DFT results

Calculations on the point defect Li_Al in AlN (charge -1, spin 1/2, about C3v symmetry, nucleus: Al with 4 N at 1.89 to 1.91 Å, 2.83 Å from the atom with the most spin) with HSE06 (remark: the isotropic part lacks core polarization) yield a principal ²⁷Al hyperfine coupling of smallest magnitude of 5.02 MHz, an intermediate-magnitude principal value of the ²⁷Al hyperfine tensor of 5.02 MHz and a largest-magnitude principal value of the ²⁷Al hyperfine tensor of 6.16 MHz. Calculations on the Zr_Al-Y_Al complex in corundum (Al2O3) (charge -1, spin 1, about C1 symmetry, nucleus: Al with 6 O at 1.73 to 2.05 Å, 3.64 Å from the atom with the most spin) with HSE06 (remark: the isotropic part lacks core polarization) yield a principal ²⁷Al hyperfine coupling of smallest magnitude of 9.07 MHz, an intermediate-magnitude principal value of the ²⁷Al hyperfine tensor of 9.31 MHz and a largest-magnitude principal value of the ²⁷Al hyperfine tensor of 11.2 MHz.